Computed values

With r²SCANh, we obtain for ordered Cs2Cd0.5Zn0.5Ge in C2/m ((001) in-plane biaxial strain of +3%) a calculated band gap of 0.93 eV. With DFT-PBEsol, we obtain for BaSrAgP in F-43m (remark: doubtful) a static dielectric constant of 57.5. With DFT-r2SCAN, we obtain for NaCrTe2 in P-3m1 (remark: without LO-TO splitting) a highest zone-center phonon of 235 cm-1. Calculations on GdVO4 in P2/c (on the lattice of GdTaO4) with DFT-r2SCAN yield a magnetic moment of 1.17 μB/atom. Calculations on Cu2ZnGeS2Te2 in C2 ((001) in-plane biaxial strain of +2.4%) with DFT-r2SCAN yield an energy relative to the unstrained cell of 8.282 meV/atom and a mean in-plane stress, positive in tension of 2.392 GPa. Calculations on BaBiCuSe3 in Cmcm (keeping the BaBiCuTe3 lattice) with DFT-PBEsol (remark: doubtful) yield a hole mass (harmonic mean over directions) of 1.861 m_e. Calculations on WCo6 in I4/mmm with TM yield a magnetic moment of 1.37 μB/atom. With DFT-r2SCAN, we obtain for LaSm3N4 in Pm-3m (-2.4% uniaxial strain along [110]) a volume of 16.5 Å³/atom.